Simulation summary

tetragonal KInO₂ (potassium indium oxide) (I4̄2d, tetragonal), compare: structure
functional: PBEsol against the same structure
E − E_ref (PBEsol, ref: lower-energy structure in the trial report): 99 meV atom⁻¹